Computed values

Calculations on tetragonal AgCuHgGeTe4 (I-4) (temperature: 150) with Boltzmann equation in r2SCAN+rVV10 (remark: without scattering by electrons) yield a mean lattice thermal conductivity at 150 K by the Boltzmann equation in r2SCAN of 2.99 W/(m K), a lattice thermal conductivity in its worst direction at 150 K by the Boltzmann equation in r2SCAN of 2.97 W/(m K) and a ratio of the best direction's lattice thermal conductivity to the worst's at 150 K by the Boltzmann equation in r2SCAN of 1.01.